DFT results

compound, space group, case, method, result
hexagonal Hg3Pt2Sr, P6/mmm, "[0001], [11-20] shear strain component = +2.25%", DFT (r2SCAN), minimum optical phonon frequency ω_min at the Γ point (imaginary modes negative) 10.18 cm^-1
monoclinic Ge4TaV, C2/m, -, PET-MAD-S 1.6 (machine-learned potential), minimum optical phonon frequency ω_min at the Γ point (imaginary modes negative) 122.5 cm^-1
cubic RhRuSnZn, F-43m, -, DFT (PBEsol), minimum optical phonon frequency ω_min at the Γ point (imaginary modes negative) 171.4 cm^-1
tetragonal CuZn3, I4/mmm, lattice parameters set to Au3Cu values, DFT (r2SCAN), minimum optical phonon frequency ω_min at the Γ point (imaginary modes negative) 59.13 cm^-1
orthorhombic AlBInSb3, Pmn21, -, PET-OMAD-S (machine-learned potential), "minimum optical phonon frequency ω_min at the Γ point (imaginary modes negative) 36.48 cm^-1; average lattice thermal conductivity at 300 K 9.125 W/mK; κl,avg (300 K, no isotope scattering) 9.224 W/mK"
tetragonal Ga7NSb6, I-4m2, lattice parameters set to Ga7NAs6 values, DFT (PBEsol), minimum optical phonon frequency ω_min at the Γ point (imaginary modes negative) -44.22 cm^-1
hexagonal Co4NiPt, P6/mmm, at p = 3 GPa, DFT (PBEsol), minimum optical phonon frequency ω_min at the Γ point (imaginary modes negative) 53.15 cm^-1
monoclinic ordered Al0.5Ga0.5NbO4, Cm, -, DFT (r2SCAN), minimum optical phonon frequency ω_min at the Γ point (imaginary modes negative) 117.0 cm^-1; direction-averaged optical dielectric constant 4.054; orientationally averaged refractive index in the long-wavelength limit 2.013